Simulation summary

We ran PBEsol on monoclinic Cu<sub>10</sub>InSn [C2/m, monoclinic] (under biaxial strain of -1.6% in the (010) plane) and found that its mean atomic volume is 12.8 Å³/atom.
When ideal β-cristobalite germanium dioxide is calculated with r2SCAN, the unit-cell parameter a is 7.918 Å, the crystallographic density D<sub>x</sub> is 2.800 g/cm3, the average nearest-neighbour interatomic distance is 1.714 Å and the Ge–neighbour distance averaged over the 4 closest atoms is 1.714 Å. Measurements on GeO2 (tetragonal, P42/mnm) find a density of 6.3 g/cm³.